tetragonal La₂Ni₄AuP₃ (P4̄m2, no. 115); DFT-r2SCAN; ρλ product along the least favorable axis: 46.6 ×10⁻¹⁶ Ω m²
CuZnF5 (C2/c); DFT-r2SCAN; average electron effective mass: 3.70 mₑ
trigonal CaBiRuO₆ (P3̄1c, no. 163); DFT-r2SCAN; atomic volume: 13.7 A^3/atom
orthorhombic ordered W₀.₅Mo₀.₅ (Cmmm, no. 65); DFT-r2SCAN (remark: metallic, and in good metals electrons carry most of the heat); electronic thermal conductivity from the Wiedemann–Franz law at 300 K: 140 W/m·K; Pugh's ductility index (B/G): 2.06; longitudinal sound velocity: 5.77 km/s; S-wave velocity VS: 3.13 km/s; average sound velocity: 3.49 km/s; Debye temperature θD: 415 K; minimum lattice thermal conductivity κ_min: 1.1 W/m·K